First-principles data

ordered Ba$_{0.5}$Ca$_{0.5}$Mg$_2$P$_2$ (Cmme)
functional: PET-MAD-S 1.6 (machine-learned potential)
lowest q = 0 optical phonon frequency ν$_{opt}$ (minus sign if imaginary): -64.08 cm⁻¹